At the WC level, orthorhombic O3TiZn (Cmc21) (remark: doubtful: it includes the strain energy of another functional's geometry) shows a formation enthalpy of -2.52 eV/atom. In experiments on O3TiZn (R-3), the formation enthalpy is -309.1 kcal/mol (298 K). At the HSE06 level, rhombohedral Hf2NZn (R-3m) shows a calculated band-gap energy of 0.00 eV. According to r2SCAN+D3(BJ)-ATM+SOC, a neutral germanium monovacancy in trigonal AgAl3Ge2La3 (P31m) (27-atom supercell, referenced to the pure elements) (remark: doubtful: it includes the strain energy of another functional's geometry) has an E_form of 2.02 eV. At the SevenNet-0 (machine-learned potential) level, Bi substituting for Te in Pb6S5Te (P2/m) (1 in 4) shows a substitution energy E_sub of 1.20 eV. According to rev-vdW-DF2, a sheet of InGaS2 (P63mc) (1 layer) has a formation enthalpy of -0.59 eV/atom. At the rVV10 level, zirconium replacing vanadium in monoclinic Cl6TiV (C2/m) (1/4 substitution) shows a M_tot per cell of 1 Bohr magnetons and a largest local spin magnetic moment μ_spin of 2.114 Bohr magnetons. According to PBEsol, tetragonal FePb2Rh4Zn (P4/mmm) has a total magnetic moment per atom of 0.49 μB per atom. At the r2SCAN level, triclinic Mo2NNb2O9 (P1) (short dopant–dopant distance) shows an electronic DOS in a window of about ±0.4 eV centered on the Fermi energy of 0.200 states/eV per atom and an energy change ΔE on forming the pair from isolated defects of -0.871 eV. At the HSE06 level, a neutral interstitial hydrogen atom in cubic AuZn2Zr (F-43m) (32-atom supercell, referenced to the pure elements) (remark: doubtful: it includes the strain energy of another functional's geometry) shows an E_form of 0.88 eV. According to HSE06, rhombohedral Ba3O3S2Si (R3m) (remark: doubtful: the cell and its end members may not have kept one structure) has an alloy formation enthalpy from the P-43m parent compounds Ba3SiO5 and Ba3SiS5 of -2.036 meV/atom. According to HSE06+D3(BJ), trigonal Hf3S6Se4Zr2 (P3m1) has a calculated maximum gap around the Fermi energy of 0.852 eV and a calculated energy gap between occupied and unoccupied states of 0.852 eV. At the OFR2 level, orthorhombic AlInSi2Sr3 (Imm2) shows a calculated band-gap energy of 0.00 eV. At the PBEsol+SOC level, tetragonal Co2IrPdSi2 (P4mm) shows a total magnetic moment per atom of 0.19 μB per atom. According to HSE06, the (010) surface of BaSi (Pnma) (4.1 Å film) (remark: doubtful: it includes the strain energy of another functional's geometry) has a surface energy per unit area of 0.54 J/m². According to MACE-MPA-0 (machine-learned potential), the trigonal Mg2NiO3(11-20) surface (P-3m1) (7.5 Å thick layer) has a surface energy per unit area of 2.00 J/m². At the HSE06 level, the rhombohedral Ca2Sr2Zn3(10-11) surface (R-3m) (8.9 Å thick layer) (remark: doubtful: it includes the strain energy of another functional's geometry) shows a surface energy per unit area of 0.58 J/m². At the BEEF-vdW level, the orthorhombic Ir3Mg2Zr(010) surface (Cmmm) (20.1 Å thick layer) shows an electronic DOS in a window of about ±0.2 eV centered on the Fermi energy of 0.440 states/eV per atom. According to r2SCAN, the orthorhombic BaSr2Zn4(100) surface (Immm) (6.6 Å thick layer) has an average nearest-neighbor distance of 2.942 Å, a film thickness (nucleus to nucleus) of 4.423 Å and a min. internuclear distance of 2.651 Å. According to PBEsol, Mn substituting for Cu in delafossite CuInO2 (R-3m) (1 in 7) (remark: doubtful: the moment doesn't fit the electron count, so bands are partly filled on this k-mesh) has a M_tot per cell of 4.775 Bohr magnetons and a largest local spin magnetic moment μ_spin of 4.094 Bohr magnetons. According to r2SCAN, neutral interstitial cadmium in rhombohedral Cd7Se6Te (R3m) (42-atom supercell, referenced to the pure elements) has an E_form of 1.97 eV. At the DD-RSH-CAM level, a neutral Se vacancy (site 2 of 3) in Cd2Zn4S3Se3 (Pmm2) (24-atom cell) shows a calculated maximum gap around the Fermi energy of 2.252 eV and a calculated energy gap between occupied and unoccupied states of 2.252 eV. At the BEEF-vdW level, the monoclinic N2VZr2(110) surface (C2/m) (8.2 Å thick layer) shows an electronic DOS in a window of about ±0.2 eV centered on the Fermi energy of 0.647 states/eV per atom. At the r2SCAN level, rhombohedral CuNiSn6 (R-3) shows an average volume per atom of 23.0 Å³ per atom. At the vdW-DF-C09 level, tetragonal CSiSn14 (I-42m) (remark: doubtful: it includes the strain energy of another functional's geometry) shows a formation enthalpy of 0.23 eV/atom.